First-principles data

With r²SCAN+rVV10, we obtain for WMo3SeTe7 (Pm) (+1% uniaxial strain along [100]) a density of states within about 0.4 eV of the Fermi level of 0.314 states/eV per atom. Calculations on AuAg9In2 (P4/mmm) (biaxially strained by +2.4% in the (100) plane) with DFT-PBEsol yield a density of states within about 0.4 eV of the Fermi level of 0.266 states/eV per atom and a mean in-plane stress, positive in tension of 1.816 GPa. Calculations on W3SnS5Se3 (P3m1) (-3% uniaxial strain along [11-20]) with DFT (LDA) yield a density of states within about 0.4 eV of the Fermi level of 0.173 states/eV per atom. With DFT (LDA), we obtain for Nb2TiVO8 (Cm) (uniaxially strained by -0.75% along [001]) a density of states within about 0.4 eV of the Fermi level of 0.440 states/eV per atom, a spin polarisation near the Fermi level of 45.30 %, a largest spin moment on one atom of 1.211 μB, an energy relative to the unstrained cell of 0.417 meV/atom and a uniaxial stress, positive in tension of -1.371 GPa. Calculations on WV3O8 (C2/m) with DFT-PBEsol yield a density of states within about 0.4 eV of the Fermi level of 0.529 states/eV per atom, a spin polarisation near the Fermi level of 60.69 % and a largest spin moment on one atom of 1.104 μB. With DFT (r2SCAN), we obtain for Pd7Ge2Si2 (P3m1) a density of states within about 0.4 eV of the Fermi level of 0.296 states/eV per atom. Calculations on TaNb5N6 (Cm) (biaxially strained by +3% in the (001) plane) with DFT-PBEsol yield a density of states within about 0.4 eV of the Fermi level of 0.221 states/eV per atom. Calculations on Ba2Ti2Fe2As4O (I4/mmm) with DFT-PBE (remark: doubtful) yield a density of states within about 0.4 eV of the Fermi level of 0.684 states/eV per atom. Calculations on HfZrNb2O8 (P-4m2) (+1.5% biaxial strain in the (001) plane) with DFT-PBE (remark: doubtful) yield a density of states within about 0.4 eV of the Fermi level of 0.506 states/eV per atom. Calculations on RuCu9Al2 (P-3m1) (at 2.5 GPa) with LDA (VWN) yield a density of states within about 0.4 eV of the Fermi level of 0.468 states/eV per atom. Calculations on Ge2V2Te5 (P-3m1) (P-3m1 order with 0% unlike pairs) with r²SCAN+rVV10 (remark: doubtful) yield a density of states within about 0.4 eV of the Fermi level of 0.649 states/eV per atom and a spin polarisation near the Fermi level of 59.61 %. With AM05, we obtain for Cu4SnSiO8 (P2/m) a density of states within about 0.4 eV of the Fermi level of 0.566 states/eV per atom.